Computed values

## non-crystalline Al2O3 carrying 7.2 OH per nm² of surface, C atom (bonded to 2 O and C) of intact adsorbed acetic acid, adsorbate coverage of 0.90 per nm²
PBEsol ΔSCF on r²SCAN+rVV10 geometries results
remark: one small patch, and a learned potential made the glass; the surface is metastable, as it has a lower form; less sure, as electrons probably drifted into a level that the hole pulls down
core-level C 1s binding energy (from the vacuum level of the adsorbate-free surface, calibrated to one measured line): 294.91 eV

## α-cristobalite SiO2(101) with 4.9 single silanols per nm², C atom (in C2H5Zn; bonded to 2 H, C and Zn) of the adsorbed product of the step O-SiMe3* + ZnEt2 → O-ZnEt* + SiMe3Et (earlier: SiMe3(NMe2) binds at O-H and loses NMe2 as HNMe2), coverage 0.61 per nm²
HSE06 ΔSCF on r²SCAN+rVV10 geometries results
remark: its lab check passed, but had no case like this; the product may have lower forms
core-level C 1s binding energy (from the vacuum level of the adsorbate-free surface, calibrated to one measured line): 289.70 eV